Simulation summary

DD-RSH-CAM gives Al2InP3 (Imm2) (at 4 GPa) a calculated energy gap of 2.21 eV.
HSE06 hybrid DFT gives NbTiCN (P4mm) a volume per atom of 10.3 A^3/atom.
r2SCAN meta-GGA predicts that beta-aluminum titanate (uniaxial [010] strain of -2.4%) (remark: without LO-TO splitting) has a highest Γ-point phonon frequency of 922 cm-1.
r2SCAN+SOC gives V3P (Pm-3n) a ΔH_f of -0.72 eV/atom.
HSE06 hybrid DFT gives AlCdInSc (Pmmm) a bulk elastic modulus of 74 GPa.
SOGGA11 gives CsCl-type iron monosilicide a volume per atom of 10.9 A^3/atom.
DFT (PBEsol) predicts that MgScNS (P4/mmm) has a ΔH_f of -1.40 eV/atom.
r2SCAN meta-GGA gives Ga3RhLa (Fmm2) a density of states within about 0.4 eV of the Fermi energy of 0.545 states/eV per atom and a largest normal-mode wavenumber at the simulation cell's Brillouin-zone center of 241.6 cm-1.
MACE-MPA-0+D3(BJ) (machine-learned potential) predicts that TiSn2S2Se4 (P-3m1) ((0001) in-plane biaxial strain of +3%) has an E_strain of 16.39 meV atom⁻¹ and a mean in-plane stress σ_∥ (positive = tensile) of 3.596 GPa.
r2SCAN meta-GGA gives InAlS2 (P-1) a volume per atom of 24.8 A^3/atom.
PET-OMat-S (machine-learned potential) gives ordered Cr3Al0.5Ga0.5N (Fm-3m) a polycrystalline longitudinal elastic wave velocity v_l of 6.758 km s⁻¹, a transverse sound velocity v_t of the polycrystalline aggregate of 3.597 km s⁻¹ and an elastic Debye temperature θ_D of 533.8 K.
DFT (PBEsol) predicts that W3V2C5 (Amm2) has a lowest Γ-point phonon frequency excluding acoustic modes (imaginary reported as negative) of 147.0 cm-1, an electron-phonon coupling constant λ of 0.546 and an electronic mean free path ℓ at 300 K of 3.815 nm.